Computed values

At the r²SCAN level, Ge_Si-Cl_i in diamond cubic elemental silicon (charge +1, C1 symmetry, local vibrational mode: the only one, an asymmetric Si-Cl-Si stretch) (remark: may depend on the cell's size and k-points) shows a greater of the fractional contributions to the mode kinetic energy from the 2 Si neighbours 2.14 Å away from the Cl of the defect of 0.15, a fraction of the mode's kinetic energy on a Si atom 2.14 Å from the defect's Cl atom (smaller fraction of 2 such atoms) of 0.15, a mode kinetic energy fraction on the defect Cl of 0.13, a fractional contribution of a nearby silicon atom to the kinetic energy of the mode (greater of 2 such contributions) of 0.12 and a fraction of the mode's kinetic energy on a nearby Si atom (smaller contribution of 2 such atoms) of 0.11.
According to r2SCAN + spin-orbit coupling, tetragonal ScCu2 [I4/mmm] (remark: not checked against measurements) has a SF, summed over both spins of 21.9 Å⁻², an average carrier speed at the Fermi level of 6.30 ×10⁵ m/s and a DOS at EF of 0.367 states/(eV atom).
At the r²SCAN level, an In atom (bonded to 5 O and 1 H; to 5 O without the defect; 2.11 Å from the defect) at interstitial H (charge -1; as H on metal; nearest metals Zn at 1.6 Å, In at 2.1 Å, Ga at 2.7 Å, In at 2.8 Å and In at 3.3 Å) in amorphous In-Ga-Zn-O (In:Ga:Zn = 2:2:1) (remark: not checked against measurements; a learned potential made the glass; usually not the lowest form at this charge; includes a lasting rearrangement of the glass; without the cell's charged background, about 0.2 eV higher per unit of positive charge; with the core hole its sign may differ) shows an In 1s BE shift (initial state only) vs. mean In BE of the defect-free film of 0.23 eV and an initial-state indium 1s core-electron binding energy minus that of the same atom without the defect of 0.19 eV.
At the rev-vdW-DF2 level, SiClCH2CHCH2 adsorbed on Co/Si-terminated CoSi(100) (remark: this method missed its lab check) shows an E_f (vs. CH4(g), SiH4(g), HCl(g), H2(g)) of 0.03 eV.